Computed values

- C1 N1 Zr2 [P4/mmm]: DFT (LDA) elastic-constant Debye temperature T_D 743.2 K
- ordered MoS0.5Se1.5, 2D sheet, -0.75% biaxial strain in its plane: Stillinger-Weber (force field) strain energy 1.439 meV per atom, mean in-plane stress (σ_xx + σ_yy)/2 (negative in compression) -1.017 N/m